First-principles data

VP<sub>4</sub> (space group C2/m, no. 12) by r²SCAN → volume per atom 16 A^3/atom
Hf<sub>3</sub>PtS<sub>8</sub> (space group C2/m, no. 12), Bi substituting for S (site 3 of 4), 1/24 substitution by PET-OMat-S (machine-learned potential) (remark: doubtful: it includes the strain energy of another functional's geometry) → energy of substitution 2.1 eV